DFT results

Formula; Symmetry; Theory; Formation energy [eV/atom]
Na2TlAs5S9; P1; r2SCAN+rVV10; -0.4
sodium zinc titanium selenide Na2ZnTiSe4; I-4; r2SCAN+rVV10; -1.1